First-principles data

| Formula | Symmetry | Theory | Largest atomic moment [μB] | Magnetisation [T] | Lead of parallel spins over the best other order [meV per magnetic atom] |
|---|---|---|---|---|---|
| AuCrCuO5 | #67 | r2SCAN+U | 0.86 | 0.00 | -7 |
| B2InMoO6 | #15 | r²SCAN | 1.76 | 0.00 | -15.5 |